- In₂AlGaP₂As₂ (Ima2): HSE06 heat of formation -0.44 eV per atom
- Cu₂MnSiS₃Se (Cm): MACE-MPA-0 (machine-learned potential) heat of formation -0.49 eV per atom
- GaB₃NP₃ (Pm): HSE06 (remark: doubtful: it includes the strain energy of another functional's geometry) heat of formation -0.08 eV per atom
- lithium niobium selenide (LiNbSe₃) (R3̄): SCAN+rVV10 heat of formation -0.93 eV per atom
- Au2PdIn (I4/mmm): r2SCAN heat of formation -0.30 eV per atom
- CuGa3As2Se2 (P-4m2): rev-vdW-DF2 heat of formation -0.36 eV per atom
- Zr4CoGa (P4/mcc): r2SCAN heat of formation -0.34 eV per atom
- Zn₆SSeTe₄ (P3m1): MACE-MPA-0 (machine-learned potential) heat of formation -0.54 eV per atom
- Ag3Ga2 (C2/m): r²SCAN+SOC (remark: doubtful: it includes the strain energy of another functional's geometry) heat of formation 0.11 eV per atom
- GaAl₃B₂N₆ (P3m1): PET-OMat-S (machine-learned potential) heat of formation -0.93 eV per atom
- platinum palladium phosphide (PtPd₃P) (C2/m): HSE06 (remark: doubtful: it includes the strain energy of another functional's geometry) heat of formation -0.54 eV per atom
- Fe-Co-Pd-Pt compound Fe₅CoPd₃Pt (Pmm2): MACE-MPA-0 (machine-learned potential) heat of formation -0.05 eV per atom